Compound & Case & Method & Work function (13.4 per nm²) [eV] & Mean Bader charge per adsorbate (13.4 per nm²) [e] \\
\hline
adsorbed AlF on the (100) surface of iridium & 1.19 nm² cell & rev-vdW-DF2 & 5.26 & 1.36 \\